Simulation summary

formula; space group; system; theory; density of states within about 0.4 eV of the Fermi level [states/eV per atom]
Al3PtLa2; R-3m, #166; neutral Va_La defect, periodic cell with 24 atoms; rMS-RPBEl; 0.594